First-principles data

MnFe3Co10 (Pm) / DFT-r2SCAN (remark: doubtful) / energy of mixing from Mn2Co5 and Fe2Co5 in the R-3m structure: -5.598 meV/atom
monoclinic MnFeCo<sub>5</sub> (No. 10) / DFT-r2SCAN (remark: doubtful) / energy of mixing from Mn2Co5 and Fe2Co5 in the R-3m structure: -10.61 meV/atom